Computed values

| compound | symmetry | system | theory | remark | result |
|---|---|---|---|---|---|
| SnGeSi8C10 | Pm | - | mBJ | - | hole mass (harmonic mean over directions) 0.648 m_e |
| 1T-HfS2 | P-3m1 | - | r²SCAN+D3(BJ) | - | hole mass (harmonic mean over directions) 0.781 m_e |
| MgZnGe4O10 | Amm2 | - | PBE+D3(BJ) | doubtful | hole mass (harmonic mean over directions) 1.639 m_e |
| Li4Cd2SiGeO8 | C2 | - | revTPSS | doubtful | hole mass (harmonic mean over directions) 3.175 m_e |
| Bi4S4Br3Cl | Pm | - | PBE+D3 | - | hole mass (harmonic mean over directions) 0.820 m_e |
| BPSO3 | P1 | - | DFT-PBEsol | - | hole mass (harmonic mean over directions) 2.121 m_e; shear modulus (Hill average) 50.61 GPa; Young's modulus (Hill average) 115.5 GPa; highest zone-centre vibration of the computed cell 1041 cm⁻¹; energy of mixing from BPO4 and BPS4 in the I-4 structure 90.45 meV/atom; Poisson's ratio (Hill average) 0.141 |
| Ge4S2SeTe | Pm | nanosheet, 2 ML | DFT (LDA) | - | hole mass (harmonic mean over directions) 0.521 m_e |
| Ge3Si5 | Cm | - | AM05 | - | hole mass (harmonic mean over directions) 0.160 m_e |
| La2ScAlO6 | R-3 | - | DFT-PBE | doubtful | hole mass (harmonic mean over directions) 1.023 m_e |
| Pb2SnSTe2 | Cm | - | DFT-PBE | - | hole mass (harmonic mean over directions) 0.167 m_e |
| Pb4SSe2Te | Pmmm | - | LAK | - | hole mass (harmonic mean over directions) 0.157 m_e |
| AgP2SbSe6 | C2 | nanosheet, 1L | r²SCAN+D3(BJ) | - | hole mass (harmonic mean over directions) 0.998 m_e |
| ZrGe2Si3N8 | Pm | - | PW91 | - | hole mass (harmonic mean over directions) 1.319 m_e |
| YInSc8Ga2N12 | C2/m | - | r²SCAN+D3(BJ)-ATM+SOC | - | hole mass (harmonic mean over directions) 0.408 m_e |
| LiSbSn2O6 | R3 | - | DFT-PBE | - | hole mass (harmonic mean over directions) 1.720 m_e; shear modulus (Hill average) 40.21 GPa; Young's modulus (Hill average) 104.3 GPa; elastic constant C11 154.5 GPa; elastic constant C12 85.02 GPa; elastic constant C13 39.80 GPa |
| InB2Al3P6 | Cm | - | DFT-PBE | - | hole mass (harmonic mean over directions) 0.390 m_e |
| Pb3Hf2TiO9 | Cm | - | WC | doubtful | hole mass (harmonic mean over directions) 0.724 m_e |
| Sc3In3AlGaN8 | Cm | - | DFT-PBE | - | hole mass (harmonic mean over directions) 0.620 m_e |
| WMoSe4 | C2/m | nanosheet, 1L | rev-vdW-DF2 | - | hole mass (harmonic mean over directions) 0.552 m_e |
| Ga2SeS | C2/m | nanosheet, 1L | DFT (LDA) | - | hole mass (harmonic mean over directions) 2.877 m_e |
| Mo2WSe3Te3 | Cm | - | DFT (LDA) | - | hole mass (harmonic mean over directions) 1.325 m_e |
| WSSe | R3m | sheet, 3 layers | DFT (LDA) | - | hole mass (harmonic mean over directions) 0.827 m_e |
| K4ZnAsP | R3m | - | DFT (r2SCAN) | doubtful | hole mass (harmonic mean over directions) 2.379 m_e |
| paraelectric LiNbO3 | - | - | DFT-PBE | - | hole mass (harmonic mean over directions) 1.831 m_e |
| Zn4TeSSe2 | Cm | - | DFT (r2SCAN) | - | hole mass (harmonic mean over directions) 0.287 m_e; energy of mixing from Zn2SSe and Zn2TeSe in the Cm structure 22.35 meV/atom |
| HfZr2TiO8 | Amm2 | - | PBE+U | doubtful | hole mass (harmonic mean over directions) 1.653 m_e |
| InGaBAlP4 | Pm | - | DFT (r2SCAN) | - | hole mass (harmonic mean over directions) 0.272 m_e; energy of mixing from InGa2AlP4 and InB2AlP4 in the Amm2 structure 22.25 meV/atom |
| SnSiGe2O8 | P-1 | - | DFT (LDA) | - | hole mass (harmonic mean over directions) 1.349 m_e |
| 2H-MoTe2 | P63/mmc | sheet, 3 layers | DFT-PBEsol | doubtful | hole mass (harmonic mean over directions) 1.989 m_e |
| BaCaSn2O6 | Fm-3m | - | DFT (r2SCAN) | doubtful | hole mass (harmonic mean over directions) 1.036 m_e |
| Na4SiGeSO5 | Cm | - | DFT (r2SCAN) | doubtful | hole mass (harmonic mean over directions) 4.260 m_e |
| ScIn2GaO6 | R3 | - | DFT (r2SCAN) | - | hole mass (harmonic mean over directions) 1.657 m_e; energy of mixing from ScIn3O6 and ScGa3O6 in the R3 structure 17.69 meV/atom |